First-principles data

Task: estimate the LAK ΔSCF on r2SCAN geometries result for a Zn atom (with a share of the trapped electrons; neighbours O at 1.90, 1.97 and 2.48 Å; nearest metal Zn at 2.68 Å; 1.4 Å from the defect) at an O vacancy (charge 0; the missing O was bonded to 1 In and 2 Zn; nearest metals Zn at 1.4 Å, In at 1.7 Å, Zn at 1.8 Å, In at 3.2 Å and Zn at 3.5 Å) in a-InGaZnO4 (cooling rate 270 K/ps) (remark: not checked against measurements; a learned potential made the glass; the structure isn't a minimum in HSE06).
Answer: Zn 2p core-level binding energy shift relative to the Zn average in the defect-free film 0.45 eV